| Formula | Symmetry | Method | Result | experiment |
|---|---|---|---|---|
| hexagonal FeRhO3 | P63/mmc, #194 | r2SCAN+U | density 6.36 g/cm³; energy above competing phases 46 meV/atom | - |
| K2SrP4O12 | I-4 | r²SCAN | density 2.85 g/cm³; energy above competing phases -13 meV/atom; cohesive energy 5.27 eV/atom | density 2.838 g/cm³ (tetragonal, X-ray diffraction) |
| UMn2 | C2/m | r²SCAN | density 11.07 g/cm³; energy above competing phases 232 meV/atom; cohesive energy 3.82 eV/atom; states at Fermi level 1.14 per eV per atom | UMn2 (C15, Fd-3m): density 12.57 g/cm³ |
| monoclinic Na2TlInF6 | Pc, #7 | r²SCAN | density 5.32 g/cm³; energy above competing phases 23 meV/atom; cohesive energy 3.92 eV/atom | - |